{"formula": "(11-20)-oriented rhombohedral Pb3Sn2Se5 surface", "sg": "R-3m", "case": "6.4 Å film", "xc": "DFT-HSE06", "ionization potential [eV]": 4.33}
{"formula": "GeTe", "case": "2D sheet", "xc": "WC", "ionization potential [eV]": 4.49}
{"formula": "Ge2Si10H3", "case": "2D sheet, with Br for the outermost H", "xc": "sX-LDA", "ionization potential [eV]": 5.80}
{"formula": "(001)-oriented orthorhombic KHg2AlS4 surface", "sg": "I222", "case": "12.7 Å film", "xc": "DFT-r2SCAN", "ionization potential [eV]": 6.23}
{"formula": "(110)-oriented chalcopyrite CuBSe2 surface", "case": "7.4 Å film", "xc": "HISS", "ionization potential [eV]": 6.17}
{"formula": "(11-20)-oriented rhombohedral PbHfO3 surface", "sg": "R-3", "case": "8.5 Å film", "xc": "rev-vdW-DF2", "ionization potential [eV]": 6.17}
{"formula": "RbK4F5", "case": "(110) film, about 11 Å thick ({321} on the underlying cubic axes), with Na for the outermost K", "xc": "DFT-r2SCAN", "ionization potential [eV]": 6.15}
{"formula": "InGa3N2As2", "sg": "Cm", "case": "(010) surface, 3.6 Å film", "xc": "r2SCAN+D3(BJ)", "ionization potential [eV]": 5.46}
{"formula": "trigonal Ca2PbI6", "sg": "P-31m", "case": "2D sheet, 1 layer", "xc": "DFT (LDA)", "ionization potential [eV]": 6.70}
{"formula": "(100)-oriented tetragonal Sr2Ca2Bi2S surface", "sg": "I4/mmm", "case": "10.3 Å film", "xc": "WC", "ionization potential [eV]": 2.81}
{"formula": "(001)-oriented monoclinic Y2SnTe4 surface", "sg": "C2/m", "case": "20.3 Å film", "xc": "HSE12s+SOC", "ionization potential [eV]": 5.34}
{"formula": "(111)-oriented cubic PdTl2Cl6 surface", "sg": "Fm-3m", "case": "11.2 Å film", "xc": "MGGAC", "ionization potential [eV]": 7.49}
{"formula": "(11-20)-oriented rhombohedral Mg2SeTe surface", "sg": "R-3m", "case": "8.0 Å film", "xc": "DFT-HSE06", "ionization potential [eV]": 5.47}
{"formula": "(110)-oriented orthorhombic InGa2As3 surface", "sg": "C2221", "case": "5.5 Å film", "xc": "DFT-r2SCAN", "ionization potential [eV]": 4.69}
{"formula": "CaTlI3", "case": "thallium-site cadmium in a sheet, 1 in 6", "xc": "DFT-HSE06", "remark": "doubtful", "ionization potential [eV]": 4.98}
{"formula": "(11-20)-oriented trigonal SrRuNiO6 surface", "sg": "P312", "case": "5.0 Å film", "xc": "LDA+SOC", "ionization potential [eV]": 6.29}